Simulation summary

Crystal & Method & Calculated smallest direct gap [eV] \\
\hline
monoclinic FeAsO$_{4}$ & HSE06 & 4.17 \\